Simulation summary

Se-for-anion substituted Pca21 Hf<sub>0.5</sub>Zr<sub>0.5</sub>O<sub>2</sub>, 3.12% of the anion sites, zero stress, single Hf<sub>16</sub>Zr<sub>16</sub>O<sub>62</sub>Se<sub>2</sub> SQS cell, homogeneous polarization switching with polar and spacer layers interchanged | r²SCAN+rVV10 (remark: not checked against measurements) | ferroelectric switching barrier 108.4 meV per formula unit | energy offset of the reversed-polarization state from the starting state, without dopant migration 49.7 meV per formula unit | half of the polarisation reversal 2P_s along the c-axis 58.4 μC cm⁻²
distorted form of the adsorbate-free c-TaN(100) surface, F atom (bonded to B) of intact adsorbed BF3, coverage = 0.65/nm2 | RPBE ΔSCF on r²SCAN+rVV10 geometries (remark: its lab check passed, but had no case like this; the thin slab distorts; the surface is metastable, as it has a lower form; the slab is probably too thin, so it may be 0.4 eV off) | F 1s BE (vs. E<sub>F</sub>, one-point calibration to experiment) 687.10 eV
gaseous SeHF, name: fluorohydridoselenium | binary-encounter-Bethe (BEB) theory on G0W0 levels//ωB97X-D3(BJ) (remark: not checked against measurements) | total EI cross section (10 eV) 0.0212 Å² | total EI cross section (12 eV) 0.334 Å² | total EI cross section (15 eV) 0.861 Å² | total EI cross section (20 eV) 1.97 Å² | total EI cross section (30 eV) 3.64 Å² | total EI cross section (50 eV) 5.06 Å²
Si (elemental silicon), (Pt<sub>Si</sub>–Li<sub>i</sub>) defect complex, net spin moment: 0 μB for charge +1, 1 μB for charge 0 | HISS (remark: the spin is unsure; such values missed their lab check) | Franck–Condon relaxation energy in charge state +1 after a vertical transition from charge state 0 0.12 eV | electron–phonon coupling strength (Huang–Rhys factor) in charge state +1, from the geometry of charge state 0 5.8 | effective phonon energy at charge +1, +1/0 configuration coordinate 20 meV | Franck–Condon relaxation energy in charge state 0 after a vertical transition from charge state +1 0.11 eV | electron–phonon coupling strength (Huang–Rhys factor) in charge state 0, from the geometry of charge state +1 5.7 | effective phonon energy at charge 0, +1/0 configuration coordinate 20 meV